Simulation summary

With DFT (r2SCAN), we obtain for Ta2Be3C4 (P63/mmc) a net magnetization of 0.00 μB per atom.
Calculations on TiVCl4 (P2/c) with r2SCAN+U+rVV10 yield a net magnetization of 0.00 μB per atom.
With DFT (r2SCAN), we obtain for Co2PdPt (P4/mmm) a net magnetization of 1.25 μB per atom.
Calculations on KCrCl3 (P2/m) with r2SCAN+rVV10 yield a net magnetization of 0.00 μB per atom.
Calculations on Sr(N3)2 (I41/amd) with DFT (r2SCAN) yield a net magnetization of 0.00 μB per atom.
Calculations on BaLaScO4 (P4/nmm) with DFT (r2SCAN) yield a net magnetization of 0.00 μB per atom.
Calculations on K2LaIO6 (Fm-3m) with DFT-PBE yield a net magnetization of 0.00 μB per atom.
With DFT-PBE, we obtain for La2Au2Pb (P4/mbm) a net magnetization of 0.00 μB per atom.
With DFT-PBE, we obtain for ScZr3 (Pm-3m) a net magnetization of 0.00 μB per atom.
With hybrid DFT (HSE06), we obtain for K2Cu2GeS4 (C222) a net magnetization of 0.00 μB per atom.
With r2SCAN+rVV10, we obtain for CsZn4P3 (P4/mmm) a net magnetization of 0.00 μB per atom.
With r2SCAN+U, we obtain for Na2NiF4 (P21/c) a net magnetization of 0.00 μB per atom.
With DFT (r2SCAN), we obtain for ScMnBe (P4122) a net magnetization of 0.00 μB per atom.
With r2SCAN+D4, we obtain for LaAlCO (P4/nmm) a net magnetization of 0.00 μB per atom.
With DFT (r2SCAN), we obtain for Cs2SnSe3 (C2/m) a net magnetization of 0.00 μB per atom.
With r2SCAN+rVV10, we obtain for Cs2MnS2 (Ibam) a net magnetization of 0.00 μB per atom.
With DFT (r2SCAN), we obtain for Y3Pt2Ge5 (Cmcm) a net magnetization of 0.00 μB per atom.
Calculations on AgInP2Se6 (P-31c) with r2SCAN+rVV10 yield a net magnetization of 0.00 μB per atom.
Calculations on Mn4W3O13 (P-43m) with DFT-PBE yield a net magnetization of 0.00 μB per atom.
Calculations on LiCoAlF6 (P42nm) with r2SCAN+U (remark: the magnetic order is undecided) yield a net magnetization of 0.33 μB per atom.
Calculations on Ba2BiNbO6 (I4/m) with DFT (r2SCAN) yield a net magnetization of 0.00 μB per atom.
With DFT (r2SCAN), we obtain for GeSiP2 (R3m) a net magnetization of 0.00 μB per atom.
Calculations on TlTaO3 (R3m) with r2SCAN+rVV10 yield a net magnetization of 0.00 μB per atom.
Calculations on BaAuBO3 (C2/m) with DFT (r2SCAN) yield a net magnetization of 0.00 μB per atom.
Calculations on LiSrAs (P-62m) with DFT (r2SCAN) yield a net magnetization of 0.00 μB per atom.
Calculations on WFeP2 (P63/mmc) with DFT (r2SCAN) yield a net magnetization of 0.00 μB per atom.
Calculations on Tl2CoBr4 (P21/m) with r2SCAN+U+rVV10 yield a net magnetization of 0.00 μB per atom.
Calculations on TaRhSi (Pnma) with DFT (r2SCAN) yield a net magnetization of 0.00 μB per atom.
Calculations on RbKBr (P3m1) with r2SCAN+rVV10 yield a net magnetization of 0.00 μB per atom.
Calculations on LiLa2VO6 (P21/c) with DFT (r2SCAN) yield a net magnetization of 0.00 μB per atom.
With PBE+U, we obtain for gamma-LiFeO2 (I41/amd) a net magnetization of 0.00 μB per atom.
With DFT (r2SCAN), we obtain for Eu5Nb4O16(AsO4) (C2/c) (remark: the magnetic order is undecided) a net magnetization of 1.00 μB per atom.